Computed values

Crystal	Symmetry	Method	Result
Fe3Al2Si	P6_3/mmc, no. 194	r²SCAN	field gradient Vzz (Fe) -6.92 ×10²¹ V/m²; field gradient's asymmetry (Fe) 0.04; field gradient Vzz (Al) -1.66 ×10²¹ V/m²; field gradient's asymmetry (Al) 0.00; quadrupole coupling size (Al) 5.88 MHz; highest NQR line (Al) 1.76 MHz
Li3PdGa3O8	R-3m, no. 166	r²SCAN	field gradient Vzz (Li) 0.063 ×10²¹ V/m²; field gradient's asymmetry (Li) 0.45; quadrupole coupling size (Li) 0.061 MHz; highest NQR line (Li) 0.031 MHz; field gradient Vzz (Ga) 2.42 ×10²¹ V/m²; field gradient's asymmetry (Ga) 0.23
Zr5Sn3O	P6_3/mcm, no. 193	r²SCAN	field gradient Vzz (Sn) -14.1 ×10²¹ V/m²; field gradient's asymmetry (Sn) 0.94; field gradient Vzz (O) -0.34 ×10²¹ V/m²; field gradient's asymmetry (O) 0.00; quadrupole coupling size (O) 0.212 MHz; highest NQR line (O) 0.064 MHz
Hf3TaAl8	R3m, no. 160	r²SCAN	field gradient Vzz (Ta) -0.25 ×10²¹ V/m²; field gradient's asymmetry (Ta) 0.00; quadrupole coupling size (Ta) 19.3 MHz; highest NQR line (Ta) 4.13 MHz
Y3ZrNi8	R3m, no. 160	r²SCAN	field gradient Vzz (Zr) 0.14 ×10²¹ V/m²; field gradient's asymmetry (Zr) 0.00; quadrupole coupling size (Zr) 0.576 MHz; highest NQR line (Zr) 0.173 MHz
SrCuSb	P-6m2, no. 187	r2SCAN+rVV10	field gradient Vzz (Sr) -2.13 ×10²¹ V/m²; field gradient's asymmetry (Sr) 0.00; quadrupole coupling size (Sr) 15.7 MHz; highest NQR line (Sr) 2.62 MHz; field gradient Vzz (Cu) 8.41 ×10²¹ V/m²; field gradient's asymmetry (Cu) 0.00
LaYCo3	Cmcm	r²SCAN	field gradient Vzz (La) -9.28 ×10²¹ V/m²; field gradient's asymmetry (La) 0.17; quadrupole coupling size (La) 46.2 MHz; highest NQR line (La) 9.88 MHz; field gradient Vzz (Y) -2.95 ×10²¹ V/m²; field gradient's asymmetry (Y) 0.14
BaW2O4(PO4)2	P2_1/c, no. 14	r²SCAN	field gradient Vzz (P) -1.85 ×10²¹ V/m²; field gradient's asymmetry (P) 0.61
Zr2CSb	R-3m, no. 166	r²SCAN	field gradient Vzz (Sb) -21.5 ×10²¹ V/m²; field gradient's asymmetry (Sb) 0.00; quadrupole coupling size (Sb) 282 MHz; highest NQR line (Sb) 84.7 MHz
K3LiBe2H8	P-3m1, no. 164	r²SCAN	field gradient Vzz (Li) 0.011 ×10²¹ V/m²; field gradient's asymmetry (Li) 0.00; quadrupole coupling size (Li) 0.011 MHz; highest NQR line (Li) 0.006 MHz; field gradient Vzz (Be) -0.23 ×10²¹ V/m²; field gradient's asymmetry (Be) 0.00
Cu2BSe3	Cmc2_1, no. 36	r²SCAN	field gradient Vzz (Cu) -1.41 ×10²¹ V/m²; field gradient's asymmetry (Cu) 0.29; quadrupole coupling size (Cu) 7.48 MHz; highest NQR line (Cu) 3.79 MHz; field gradient Vzz (B) 0.55 ×10²¹ V/m²; field gradient's asymmetry (B) 0.51
Co7B3	P6_3mc, no. 186	r²SCAN	field gradient Vzz (B) -0.52 ×10²¹ V/m²; field gradient's asymmetry (B) 0.23; quadrupole coupling size (B) 0.508 MHz; highest NQR line (B) 0.256 MHz
La3Pd3Zn	Cmcm, no. 63	r²SCAN	field gradient Vzz (Zn) 7.83 ×10²¹ V/m²; field gradient's asymmetry (Zn) 0.27; quadrupole coupling size (Zn) 23.1 MHz; highest NQR line (Zn) 6.83 MHz
NiPd4Cu	P4/mmm	r²SCAN	field gradient Vzz (Ni) 3.59 ×10²¹ V/m²; field gradient's asymmetry (Ni) 0.00; quadrupole coupling size (Ni) 14.1 MHz; highest NQR line (Ni) 7.03 MHz; field gradient Vzz (Cu) -0.98 ×10²¹ V/m²; field gradient's asymmetry (Cu) 0.00
Chevrel phase LuMo6S8	-	r²SCAN	field gradient Vzz (Lu) -26.4 ×10²¹ V/m²; field gradient's asymmetry (Lu) 0.00; quadrupole coupling size (Lu) 2232 MHz; highest NQR line (Lu) 478 MHz; field gradient Vzz (Mo) 3.86 ×10²¹ V/m²; field gradient's asymmetry (Mo) 0.65
NbRh3Zn2	Cmmm, no. 65	r²SCAN	field gradient Vzz (Nb) 2.19 ×10²¹ V/m²; field gradient's asymmetry (Nb) 0.35; quadrupole coupling size (Nb) 17.0 MHz; highest NQR line (Nb) 2.80 MHz